DFT results

Q: What does HSE06 on r2SCAN geometries give for an O atom (bonded to 2 Ga and 2 Zn at 1.89 to 2.15 Å) in amorphous phase of In-Ga-Zn-O with 1:3:6 cation stoichiometry (quenched structure 2, no defects) (remark: such values missed their lab check; a learned potential made the glass)?
A: The ¹⁷O quadrupolar coupling constant C_Q is 2.93 MHz.

Task: estimate the r2SCAN meta-GGA result for an In atom (with a share of the trapped electrons; neighbours O at 2.10, 2.10, 2.20, 2.29 and 2.42 Å; nearest metal Ga at 3.16 Å; 2.12 Å from the defect) at an O vacancy (charge 0; the missing O was bonded to 1 In, 1 Ga and 1 Zn; nearest metals Ga at 1.8 Å, In at 2.1 Å, Zn at 2.4 Å, Ga at 2.8 Å and Ga at 3.2 Å) in InGaZnO₄ (amorphous) (remark: a learned potential made the glass; it may ionize in a larger cell).
Answer: s-electron gain inside the atomic sphere vs. the same atom with no defect 0.06

Task: estimate the ωB97M-V//PBE0-D3(BJ) result for the gas-phase reaction WF6(NH3) → WF6 + NH3 (remark: this method missed its lab check).
Answer: bond dissociation enthalpy at 298 K 46.8 kJ/mol, Gibbs energy change on reaction at 298 K and 1 bar 6 kJ/mol, Gibbs energy change on reaction at 500 K and 1 bar -22 kJ/mol and Gibbs energy change on reaction at 700 K and 1 bar -50 kJ/mol

Q: What does RPBE on rescaled r2SCAN geometries give for a free-standing 1.17 nm thick (001) film of MoSi2 in I4/mmm (9 atomic layers, both faces Si-terminated and cut 1.29 Å above the next Mo layer, with 9.7 H atoms/nm² adsorbed in an ordered layer on the top face, 300 K, current along [010]) (remark: not checked against measurements)?
A: The ballistic conductance per unit width at E − EF = -0.2 eV is 5.46 G₀/nm, the ballistic conductance per unit width at E − EF = -0.1 eV is 5.40 G₀/nm, the ballistic conductance per unit width at E − EF = +0.1 eV is 5.51 G₀/nm and the ballistic conductance per unit width at E − EF = +0.2 eV is 5.41 G₀/nm.

Q: What does r2SCAN meta-GGA give for an In atom (bonded to 5 O; 3.00 Å from the defect) at interstitial H (charge +1; as a hydroxyl; nearest metals Zn at 2.5 Å, Zn at 2.6 Å, In at 2.7 Å, In at 3.0 Å and Zn at 3.3 Å) in amorphous phase of In-Ga-Zn-O with 5:1:6 cation stoichiometry (remark: such values missed their lab check, which had only other elements; a learned potential made the glass)?
A: The ¹¹⁵In NMR quadrupolar coupling parameter C_Q is 360 MHz and the quadrupolar asymmetry parameter ηQ is 0.75.

Q: What does rev-vdW-DF2//PBE0-D3(BJ) give for the gas-phase reaction AlHBr2 → AlBr + HBr (remark: the same calculation in ωB97M-V missed its lab check on main-group barriers)?
A: The one-step enthalpy of activation, 298 K is 221.2 kJ/mol.

Q: What does r2SCAN+rVV10 give for the etch step *GaF2 + *N + HF(g) + HF(g) → *GaF2-F + *N-H + HF(g) (HF splitting its H-F bond over GaF2 and N, with a second HF as the proton's relay) on GaN(0001), with three F for every four top Ga atoms (1.05 nm² slab cell) (remark: the polar slab has an unscreened field)?
A: The ZPE correction to the coadsorption energy of the two reactant molecules before reaction is 0.10 eV.

Q: What does HSE06 on r2SCAN geometries give for an O atom (bonded to 2 In; 3.74 Å from the defect) at an O vacancy holding one H (charge +1; as H on metal; the missing O was bonded to 3 In; nearest metals In at 2.0 Å, In at 2.1 Å, In at 2.5 Å, Ga at 3.2 Å and In at 3.5 Å) in amorphous InGaO_x (In/Ga = 1/1) (remark: such values missed their lab check; a learned potential made the glass)?
A: The ¹⁷O quadrupolar coupling constant C_Q is 6.11 MHz.